Formula & Space group & Case & expt. & Method & Calculated band gap [eV] \\
\hline
Cd2AgGaTe4 & #121 & - & - & HSE & 1.34 \\
Rh2Cu3 & #139 & - & - & GGA-PBEsol & 0.00 \\
TaNb2MoP4 & P3m1 & on the lattice of TaW2MoP4 & - & GGA-PBEsol & 0.00 \\
LiKSO4 & #82 & - & - & DD-RSH-CAM & 10.86 \\
K2GeCl6 & I4/m & - & - & GGA-PBEsol & 1.99 \\
boron nitride (BN) & #216 & +1.2% uniaxial strain parallel to [111] & unstrained BN (cubic, F-43m): band gap 6.36 eV (indirect) & HSE & 5.76 \\
ScInF4 & #15 & - & - & DD-RSH-CAM & 4.75 \\
Zn2Al2S2Se3 & P-3m1 & - & - & r²SCAN & 0.86 \\
BaAg2TiF8 & P2/m & -0.75% biaxial strain in the (100) plane & - & B3PW91 & 3.81 \\
YCu3Ga2 & #65 & - & - & HSE & 0.00 \\
Ti3MoIr2 & Cmmm & -1% biaxial strain in the (001) plane & - & HSE & 0.00 \\
ordered Cd0.2Zn0.8S0.4Te0.6 & #160 & +1.6% biaxial strain parallel to (10-10) & - & rVV10+U & 0.19 \\
Mg2YCo2 & I4/mmm & - & - & HSE & 0.00 \\
calcium fluoride (CaF2) & #225 & -2.25% strain along [111], no Poisson relaxation & unstrained CaF2 (Fm-3m): band gap 11.6 eV & GW (G₀W₀@r2SCAN) & 10.95 \\
polonium dioxide (PoO2) & #225 & +1% biaxial strain parallel to (001) & - & r²SCAN & 1.82 \\
MnZn2CoSe4 & #111 & - & - & HSE & 1.87 \\
Ga2AlB2As5 & #8 & - & - & B3LYP & 1.85 \\
Ti3Nb3C4Si2 & #156 & - & - & LDA & 0.00 \\
Hg3STe2 & P63mc & - & - & HSE & 0.00 \\
CdAlAsSe & #160 & - & - & B3PW91 & 2.27 \\
ordered YTa0.5Nb0.5Si & #115 & - & - & HSE & 0.00 \\
W2NbC2Si & #8 & - & - & HSE & 0.00 \\
BeZn5Se6 & #156 & - & - & GLLB-SC & 2.64 \\
Ta5Ni2 & I4/mmm & on the lattice of Ta5Pd2 & - & LDA & 0.00 \\
Mo6Ge2P & #189 & with the lattice vectors of V6Ge2P & - & GGA-PBEsol & 0.00 \\
BaPb3S4 & #65 & +1.6% uniaxial strain parallel to [010] & - & EV93 & 1.43 \\
NbPtSi & #129 & - & - & rMS-RPBEl & 0.00 \\
InAl4As3Bi2 & #44 & - & - & LAK & 0.74 \\
NaZnSeH & #166 & +0.75% biaxial strain parallel to (11-20) & - & HSE & 3.29 \\
Ti3Nb & Cmcm & - & Ti3Nb (phase not stated): band gap 0 eV (a metal, no gap) & WC & 0.00 \\
Mg2Cu3P & #166 & - & - & HISS & 0.00 \\
Ag3TaSSe3 & #160 & - & - & HSE & 2.47 \\